When the reaction PH2* → PH* + H* (decomposition of an adsorbed fragment; the group's H moves to a surface As atom that is three or more bonds from its site, and its P atom bonds to a surface Ga atom that is two bonds from its site) at a threefold atom at the trench's edge and the dimer atom that it bears (Ga-PH2 and As-H) on otherwise clean GaAs(001)-β2(2×4) (2.55 nm² cell) is calculated with HSE06-D3(BJ)//r2SCAN+rVV10 (remark: not checked against measurements), the reaction energy, E(products) − E(reactants) is 0.79 eV.
When CCCC* dissociation to 2 C2* on Ir(111) is calculated with harmonic transition-state theory on r2SCAN+rVV10//rev-vdW-DF2 (remark: the same calculation in rev-vdW-DF2 missed its lab check on barriers), the log10 of the forward rate constant in s⁻¹ at 200 °C is -0.2, the log10 of the forward rate constant in s⁻¹ at 300 °C is 2.2, the log10 of the forward rate constant in s⁻¹ at 400 °C is 3.9 and the common logarithm of the rate constant of the back reaction in s⁻¹ per site, at 300 °C and unit coverages is 0.6.
We ran rev-vdW-DF2 on CHCHCH adsorbed on the Si-terminated CoSi2(111) surface precovered with 16.1 Si atoms/nm² (periodic surface cell of 1.12 square nanometres) and found that its Bader charge on the adsorbate (net) is -1.50 e, its work-function difference between the surface with and without the adsorbate is -0.37 eV and its highest harmonic wavenumber of the adsorbate is 3038 cm^-1.
We ran r2SCAN with semicore states on an O atom (bonded to 1 In, 1 Ga and 2 Zn at 1.87 to 2.36 Å) in amorphous indium gallium zinc oxide with an atomic ratio of In:Ga:Zn = 1:2:1 (defect-free quenched configuration #2) (remark: such values missed their lab check; a learned potential made the glass) and found that its nuclear quadrupole coupling constant C_Q of ¹⁷O is -2.51 MHz.